According to ωB97M-V with measured sublimation enthalpies, the reaction Ru(CH2CHCH2)2(cod)(g) + 39/2 O2(g) → Ru(s) + 14 CO2(g) + 11 H2O(g) (cod: 1,5-cyclooctadiene) (remark: this method missed its lab check) has a ΔH_rxn(298 K) of -85.37 eV.
According to ωB97M(2) with measured sublimation enthalpies, the reaction 2 MoOCl4(g) + 3/2 Si2H6(g) → Mo(s) + MoO2Cl2(g) + 3 SiCl2(g) + 9/2 H2(g) (remark: the same calculation in ωB97M-V missed its lab check) has a ΔH_rxn(298 K) of -1.01 eV.